Simulation summary

With MACE-MPA-0 (machine-learned potential), we obtain for BaPdO3 (P63/mmc) an energy relative to the P63mc phase of 23.67 meV/atom.